Within PBE0, HfAsI (Pmmn, No. 59) is found to have an Eg (PBE0) of 1.11 eV. Within PBE0, BPH2 (P3m1, No. 156) is found to have an Eg (PBE0) of 5.10 eV. Within PBE0, KInGe2O6 (C2/c) is found to have an Eg (PBE0) of 5.10 eV. RaGe2Br6 (P4/mmm, No. 123) was studied in PBE0, where its Eg (PBE0) equals 1.72 eV.